When Y substituting for Zr in Zr4PtGa (I422) (1 in 16) is calculated with r²SCAN, the substitution energy E_sub is 0.40 eV.
When a neutral H interstitial in KLiRhF6 (P312) (27-atom cell) is calculated with LDA (remark: doubtful: the moment doesn't fit the electron count, so bands are partly filled on this k-mesh), the total magnetic moment per cell is 0.885 Bohr magnetons and the largest on-site spin moment is 0.589 Bohr magnetons.
When SrZnSn2(010) (P21/m, monoclinic) (6.8 Å film) is calculated with r²SCAN, the mean distance to the closest neighbouring atom is 2.937 Å, the film thickness t from the outermost nuclear positions is 5.156 Å and the minimum distance between any two atoms is 2.683 Å.
When AuBi(110) (Fm-3m, cubic) (6.2 Å film) is calculated with HSE06, the calculated E_gap is 0.00 eV.
When Zr substituting for Hf (site 2 of 2) in Hf3TiN4 (Cmmm) (16.7% Zr) is calculated with HSE06, the near-Fermi-level density of states (DOS, window half-width ≈ 0.4 eV) is 0.281 states/eV per atom.
We ran r²SCAN on Fe2AgAl3(110) (P4/mmm, tetragonal) (8.1 Å film) and found that its magnetic moment is 0.69 μB per atom.
When Nb2ReWSe8 (Cm, monoclinic) is calculated with LDA (remark: doubtful: it includes the strain energy of another functional's geometry), the ΔH_mix relative to NbReSe4 (Pm) and NbWSe4 (Pm) is -4.229 meV/atom.
We ran MN12-SX on KAlSeS (C2) and found that its calculated E_gap is 3.58 eV.
We ran PBEsol on MgSc2B6 (P6/mmm) and found that its formation energy from the elements is -0.64 eV/atom.
When TiNb7(100) (I4/mmm, tetragonal) (4.6 Å film) is calculated with PBEsol, the E_vac − EF is 4.51 eV.
When WPd3Cu2(110) (P4/mmm, tetragonal) (3.9 Å film) is calculated with GAM, the E_vac − EF is 4.59 eV.
When SrNi2Ga2 (Fddd, orthorhombic) is calculated with r²SCAN+rVV10, the formation energy from the elements is -0.41 eV/atom.
We ran r²SCAN on cobalt incorporated on the molybdenum sublattice in MoB (C2/c, monoclinic) (1 in 14) and found that its near-Fermi-level density of states (DOS, window half-width ≈ 0.4 eV) is 0.437 states/eV per atom.
We ran r²SCAN on TiAlBr6 (R-3, rhombohedral) and found that its formation energy from the elements is -1.35 eV/atom.
When Ba3Hf2MnO9 (P-3m1, trigonal) is calculated with DD-r²SCANH, the largest on-site spin moment is 2.930 Bohr magnetons.
We ran PBEsol on molybdenum incorporated on the germanium sublattice in L12 Ni3Ge (11.1% Mo) and found that its near-Fermi-level density of states (DOS, window half-width ≈ 0.4 eV) is 0.618 states/eV per atom.